First-principles data

Task: estimate the GGA-PBEsol result for the AuInPd$_4$(010) surface [C2/m, #12] (5.9 Å thick).
Answer: surface energy per unit area 1.7 J m⁻²